Calculated properties

otherwise clean Si(001)-(2×1) with all first-layer atoms being Ge, reaction SiH2* → SiH* + H* (decomposition of an adsorbed fragment; the group's H moves to a surface Ge atom that is two bonds from its site) bridging the two atoms of one dimer (Ge and Ge), surface cell area 2.36 nm² | r2SCAN+rVV10 (remark: the path was followed in a higher electronic state) | zero-point correction to the reaction energy -0.03 eV
Cl-terminated Si(100)-(2×1) (one Cl per dimer atom), etch step (*Si)2(*SiCl)Si• + CF3I(g) → (*Si)2(*SiCl)SiI + CF3(g) (the dangling bond taking I from CF3I), 1.18 nm² supercell | r2SCAN+rVV10 | zero-point correction to the reaction energy (from the separated reactants to the separated products) -0.02 eV